Computed values

| compound | space group | case | theory | result |
|---|---|---|---|---|
| ordered Sn0.5Ge0.5O2 | No. 65 | temperature: 900, phases: crystal | r²SCAN+rVV10 | volume of the crystal at 900 K from ab initio molecular dynamics 10.81 Å3/atom |
| K2TeBr2Cl4 (101) surface | No. 14 | - | r²SCAN+rVV10 | VBM depth below vacuum 6.5 eV |